First-principles data

DFT-r2SCAN predicts that LaZn$_2$Si$_2$ [P4/mmm, no. 123] has an interband ε2 (3 eV) of 19 and an interband ε2 (5 eV) of 9.4.

r2SCAN+U gives K2NiO2 [I4/mmm] a shear modulus of 16.3 GPa, a Young's modulus of 42.3 GPa, a Poisson ratio of 0.29, a density of 2.85 g/cm³, a hydrostatic bulk modulus of 32.9 GPa and a universal anisotropy index of 0.87.

DFT-r2SCAN predicts that ScVRu2 [Fm-3m] has a states at the Fermi level per eV per atom of its element (Sc 3d) of 0.065, a states at the Fermi level per eV per atom of its element (V 3d) of 0.33 and a states at the Fermi level per eV per atom of its element (Ru 4d) of 0.13.

DFT-HSE06 gives C$_{10}$H$_6$CoN$_6$NaO$_8$ [P-1, no. 2] a calculated band gap of 3.72 eV.

DFT-r2SCAN predicts that CaAl$_2$SiO$_6$ [C2/c, no. 15] has an electron density of states mass of 0.48 m_e, an effective density of conduction states at 300 K of 8.4e+18 per cm³, a distance to the next conduction band of 2.22 eV, a hole mass of 3.5 m_e, a hole density of states mass of 3.7 m_e and an effective density of valence states at 300 K of 1.8e+20 per cm³.

DFT-r2SCAN gives Ni$_5$Pt$_2$Sb [Fmmm, no. 69] a volume of 12.9 Å³/atom.

r2SCAN+U shifted to the HSE06 gap gives Mn$_3$VSb$_2$(PO$_4$)$_6$ [R3, no. 146] a refractive index at 589 nm (across c) of 1.25 and a refractive index at 589 nm (along c) of 1.29.

DFT-r2SCAN predicts that Pd$_2$Sn$_3$ [P6$_3$/mmc, no. 194] has a states at Fermi level with spin-orbit coupling of 0.30 per eV per atom.

DFT-r2SCAN gives Mg$_2$Zn$_{16}$Ga [R3m, no. 160] a states at the Fermi level of 0.26 per eV per atom.

r2SCAN+rVV10 gives P2Se [P21/m] an elastic constant (C46) of -1.2 GPa.

r2SCAN + SOC predicts that C$_{13}$H$_{11}$N$_3$O$_5$ [P2$_1$, no. 4] has a valence spin splitting of 0.00 meV and a conduction spin splitting of 0.00 meV.

r2SCAN+U gives Bi$_2$MnF$_{12}$ [P1, no. 1] an elastic constant (C24) of 1.1 GPa, an elastic constant (C25) of -2.6 GPa, an elastic constant (C26) of -4.2 GPa, an elastic constant (C34) of 2.9 GPa, an elastic constant (C35) of -9.1 GPa and an elastic constant (C36) of 0.6 GPa.